Simulation summary

Zr4PbCaBa2O12 (space group I4/mmm, No. 139) by WC (remark: doubtful: it includes the strain energy of another functional's geometry) → energy relative to the composition-weighted average of BaPbZr2O6 and BaCaZr2O6 in their P4/mmm forms 0.745 meV atom⁻¹